{"formula": "N6Ta2TiV3", "sg": "P3m1", "xc": "PET-OMat-S (machine-learned potential)", "remark": "without LO-TO splitting", "highest zone-center phonon frequency [cm-1]": 655}
{"formula": "Al2Ru", "sg": "I4/mmm", "case": "uniaxial strain ∥ [110]: -1.5%", "xc": "MACE-MPA-0 (machine-learned potential)", "remark": "without LO-TO splitting", "highest zone-center phonon frequency [cm-1]": 423}
{"formula": "AcHNaSb", "sg": "P-6m2", "case": "uniaxial strain ∥ [0001]: -1%", "xc": "HSE", "remark": "without LO-TO splitting", "highest zone-center phonon frequency [cm-1]": 885}
{"formula": "Pd2Ni", "sg": "I4/mmm", "xc": "SevenNet-l3i5 (machine-learned potential)", "remark": "doubtful: it relaxed to a cell whose proportions differ from the given one's by over 8%; without LO-TO splitting", "highest zone-center phonon frequency [cm-1]": 245}
{"formula": "CLaMo2Si2", "sg": "P4/mmm", "case": "uniaxial strain ∥ [110]: +1.6%", "xc": "r²SCAN", "remark": "without LO-TO splitting", "highest zone-center phonon frequency [cm-1]": 499}
{"formula": "CdS2Te3Zn4", "sg": "R3m", "xc": "Stillinger-Weber (force field)", "remark": "without LO-TO splitting", "highest zone-center phonon frequency [cm-1]": 417}
{"formula": "AgAuSe4SiZn", "sg": "I-4", "xc": "PET-MAD-S 1.6+D3(BJ) (machine-learned potential)", "remark": "without LO-TO splitting", "highest zone-center phonon frequency [cm-1]": 407}
{"formula": "hcp Lu", "xc": "PET-OMat-S (machine-learned potential)", "remark": "without LO-TO splitting", "highest zone-center phonon frequency [cm-1]": 114}